First-principles data

potassium cuprate(III) (KCuO2) [Cmcm, No. 63] | DFT (r2SCAN) | energy to give off O2 2.72 eV per molecule | mass that the first step gives off as O2 4.8 %